r2SCAN run on SrPdAgIn (R3m, No. 160) finished: spectral width of the hyperbolic regime = 0.00 eV, mean ε2 over 800–2500 nm (interband only, no Drude term) = 15
r2SCAN run on Ca3Rh3Zn8 (Immm) finished: spectral width of the hyperbolic regime = 0.00 eV, mean ε2 over 800–2500 nm (interband only, no Drude term) = 50
r2SCAN run on AgAuZn4 (C2/m) finished: spectral width of the hyperbolic regime = 0.00 eV, mean ε2 over 800–2500 nm (interband only, no Drude term) = 36
r2SCAN run on Zr9Mo4Ru (P63/mmc, No. 194) finished: spectral width of the hyperbolic regime = 0.00 eV, mean ε2 over 800–2500 nm (interband only, no Drude term) = 62
r2SCAN run on Ag6SnSb (Pmm2, No. 25) finished: spectral width of the hyperbolic regime = 0.00 eV, mean ε2 over 800–2500 nm (interband only, no Drude term) = 37
r2SCAN run on Rh3Zn8 (C2/m, No. 12) finished: spectral width of the hyperbolic regime = 0.00 eV, mean ε2 over 800–2500 nm (interband only, no Drude term) = 33
r2SCAN+rVV10 run on 2H-NbS2 (P63/mmc) finished: spectral width of the hyperbolic regime = 0.10 eV, mean ε2 over 800–2500 nm (interband only, no Drude term) = 8.8
r2SCAN run on Ti4AlCO2 (P63/mmc, No. 194) finished: spectral width of the hyperbolic regime = 0.00 eV, mean ε2 over 800–2500 nm (interband only, no Drude term) = 36
r2SCAN+rVV10 run on C16H8Cl3Cu2N4S4Se4 (P-1) finished: spectral width of the hyperbolic regime = 0.35 eV, mean ε2 over 800–2500 nm (interband only, no Drude term) = 1.0
r2SCAN run on LaNiAg2 (Cmcm, No. 63) finished: spectral width of the hyperbolic regime = 0.00 eV, mean ε2 over 800–2500 nm (interband only, no Drude term) = 34
r2SCAN run on La3Ag2Au9 (Immm, No. 71) finished: spectral width of the hyperbolic regime = 0.00 eV, mean ε2 over 800–2500 nm (interband only, no Drude term) = 42
r2SCAN+rVV10 run on In4GaBi3 (C2/m, No. 12) finished: spectral width of the hyperbolic regime = 0.00 eV, mean ε2 over 800–2500 nm (interband only, no Drude term) = 85
r2SCAN run on Ca3Au4Ge2 (C2/m, No. 12) finished: spectral width of the hyperbolic regime = 0.00 eV, mean ε2 over 800–2500 nm (interband only, no Drude term) = 30
r2SCAN run on La2Zn4Ga3Sn (P-4m2) finished: spectral width of the hyperbolic regime = 0.00 eV, mean ε2 over 800–2500 nm (interband only, no Drude term) = 37
r2SCAN run on LaNi3Cu2 (Cmmm, No. 65) finished: spectral width of the hyperbolic regime = 0.00 eV, mean ε2 over 800–2500 nm (interband only, no Drude term) = 45
r2SCAN run on Ca2Pd3Au (R-3m, No. 166) finished: spectral width of the hyperbolic regime = 0.00 eV, mean ε2 over 800–2500 nm (interband only, no Drude term) = 33